Simulation summary

| crystal | system | method | remark | precursor-state adsorption energy before reaction (negative = bound) [eV] | reaction energy from separated reactants to separated products [eV] | energy change from the separated reactants to the separated products, at the energetically preferred site found [eV] | reaction energy ΔE, separated reactants → adsorbed products (before desorption) [eV] | energy of desorption of the gaseous product [eV] |
|---|---|---|---|---|---|---|---|---|
| amorphous SiO2 with 4.1 OH per nm² | reaction O-H* + Si(OEt)4 → O-Si(OEt)3* + EtOH (first ligand exchange), 1.45 nm² cell | rev-vdW-DF2//r2SCAN+rVV10 | not checked against measurements; one patch of a glass that a learned potential made | -1.44 | -0.85 | -0.97 | -1.39 | 0.54 |